DFT results

r²SCAN+rVV10 shifted to the HSE06 gap predicts that tetragonal Tl4HgCl4 (space group I4/m) has a refractive index at 589 nm (across c) of 2.46 and a refractive index at 589 nm (along c) of 2.18. r²SCAN+rVV10 predicts that monoclinic Tl3AcU2Te6 (space group C2/m) has a hole mass (along a) of 1.3 m_e and a hole mass (along b) of 1.3 m_e. r2SCAN predicts that orthorhombic Sc3Zr5 (space group Cmmm) has an interband ε2 (3 eV) of 14 and an interband ε2 (5 eV) of 5.9. r2SCAN gives hexagonal BaNi3Au2 (space group P6/mmm) a states at the Fermi level per eV per atom of its element (Ba 5d) of 0.15, a states at the Fermi level per eV per atom of its element (Ni 3d) of 1.07 and a states at the Fermi level per eV per atom of its element (Au 5d) of 0.10.